When C<sub>2</sub>H<sub>12</sub>Ga<sub>2</sub>N<sub>2</sub> in P2<sub>1</sub>/c, #14 (at 4 GPa) is calculated with r2SCAN+D3(BJ), the theoretical minimum direct band gap is 5.020 eV.

We ran HISS on Hf<sub>3</sub>Zr<sub>2</sub>RuN<sub>6</sub> in P3m1, #156 and found that its volume per atom is 11.9 Å³ per atom.

When C<sub>4</sub>H<sub>8</sub>N<sub>3</sub>O<sub>4</sub>P in P1, #1 is calculated with rVV10 (remark: doubtful), the m<sub>e</sub>* is 4.60 m_e.

When In<sub>3</sub>GaAl<sub>2</sub>Sb<sub>5</sub>P in Cm, #8 is calculated with PBEsol0, the theoretical minimum direct band gap is 1.352 eV and the median of the optical transition energies is 4.314 eV.